{"compound": "amorphous SiO₂ with 4.1 OH/nm²", "system": "band of the antisymmetric C-H stretch of CH2 bonded to C and Si (mixed with the antisymmetric C-H stretch of CH2 bonded to two C; one mode per cell) at the reacting site after the step O-H* + Si(nPr)Cl3 → O-Si(nPr)Cl2* + HCl, 1.5 nm² surface cell", "method": "DFT-PBEsol", "remark": "one small patch, and a learned potential made the glass; the product may have lower forms", "avg. bond length (stretching bonds) [Å]": 1.108}
{"compound": "Si(110), with one H on each top Si atom", "system": "etch step (*Si)(*SiH)2SiH + HF(g) + H2O(g) → (*Si)(*SiH)SiHF + *SiH2 + H2O(g) (HF breaking the Si-Si chain bond, with H2O as the proton's relay), 1.25 nm² cell", "method": "r2SCAN+rVV10", "remark": "its k-points omit Γ, so the gap may be too wide", "highest occupied orbital energy of the initial slab on the absolute vacuum scale [eV]": -5.31, "pre-reaction lowest unoccupied energy level of the slab with respect to vacuum [eV]": -3.23, "top of the slab's occupied states relative to vacuum at the end of the step, with any evolved gas removed [eV]": -5.42}
{"compound": "free-standing (110) slab of polar orthorhombic (Pca21) Hf₀.₅Zr₀.₅O₂ with 6 cation layers", "system": "Ps along c, interleaved Hf and Zr atomic layers, nothing adsorbed", "method": "r2SCAN on r2SCAN+rVV10 geometries", "remark": "not checked against measurements", "surface energy σ (mean of both faces) [J/m2]": 1.7, "relative energy with the bulk monoclinic (P21/c) phase set to zero [meV per cation]": 708.5, "parent bulk phase energy with the monoclinic (P21/c) bulk set to zero [meV per cation]": 55.3, "abs. face-to-face vacuum-level offset [eV]": 0.00}
{"compound": "amorphous InGaZnO₄ with a low mass density of 4.75 g cm⁻³", "system": "Ga atom (bonded to 4 O; 3.39 Å from the defect) at interstitial H (charge +1; as a hydroxyl; nearest metals Zn at 2.4 Å, Ga at 2.5 Å, Ga at 2.6 Å, In at 2.8 Å and In at 3.0 Å)", "method": "DFT-r2SCAN", "remark": "not checked against measurements; a learned potential made the glass; includes a lasting rearrangement of the glass; without the cell's charged background, about 0.2 eV higher per unit of positive charge; with the core hole its sign may differ", "Ga 1s binding energy shift in the initial-state approximation, relative to the Ga mean in the pristine film [eV]": -0.24, "initial-state ΔBE(Ga 1s) vs. the same atom without the defect [eV]": 0.18}